| Formula | Symmetry | System | Functional | Remark | ¹⁷⁷Hf HFC principal value A_ii (lowest in magnitude) [MHz] | ¹⁷⁷Hf HFC principal value A_ii (second largest in magnitude) [MHz] | ¹⁷⁷Hf HFC principal value A_ii (greatest in magnitude) [MHz] |
|---|---|---|---|---|---|---|---|
| monoclinic HfO2 | P21/c | La atom occupying a Hf lattice site next to a Nb atom occupying a Hf lattice site, charge +2, spin 1, about C1 symmetry, nucleus: Hf with 7 O at 2.02 to 2.51 Å, 6.39 Å from the atom with the most spin | HSE06 | the isotropic part lacks core polarization | -10.2 | -10.6 | -11.8 |